* MgO in Fm-3m, C on O's site, charge +4, atom: Mg with 5 O at 1.94 to 2.17 Å and 1 C at 2.14 Å, 2.1 Å from the defect: r²SCAN ΔSCF (remark: such values missed their lab check, which had only other elements; the frozen core may make Mg's shifts 10 to 20% too large) ΔBE(Mg 2p) vs. defect-free bulk 1.84 eV, Mg 2p BE shift due to initial-state effects, relative to the perfect lattice 1.95 eV, final-state term of the Mg 2p CLS (referenced to the defect-free bulk) -0.11 eV
* cubic rocksalt (B1) Al0.67Sc0.33N with 12.5% lutetium substitution on the cation sublattice, stress-free, one quasi-random Al26Sc16Lu6N48 cell: LDA (remark: the same calculation in r2SCAN+rVV10 missed its lab check) energy relative to the wurtzite phase 7.9 meV per formula unit
* cubic indium oxide, N-Al pair (N_O–Al_In), in its lowest form at each charge: HSE06 (remark: the supercell may bias an open shell's anisotropy; not checked against measurements) ε(+2/+1) − E_VBM at ΔV/V = -1.5% (hydrostatic) 1.788 eV, thermodynamic transition level +2/+1 above the valence band edge for -2% biaxial strain on (001), in the most stable defect orientation 1.789 eV, Fermi level above EV at which the stable charge state changes between +2 and +1, for the lowest-energy defect orientation at -1% strain under uniaxial stress along [110] 1.865 eV, Fermi level above EV at which the stable charge state changes between +2 and +1, for the lowest-energy defect orientation at +1% strain under uniaxial stress along [110] 1.948 eV
* Ta(NH3)Br2* → Ta(HBr)(NH2)Br* on the N-terminated ε-TaN(10-11) surface: rev-vdW-DF2 (remark: this method missed its lab check; a lower path, on which other bonds change too, may exist; the barrier may be too low, as DFT didn't follow the whole path) activation energy (Ea) relative to the adsorbed reactant state 2.11 eV